Calculated properties

We ran r2SCAN on monoclinic Cs2Ca2TeO6 in C2/m and found that its formation energy from the elements is -2.2 eV atom⁻¹.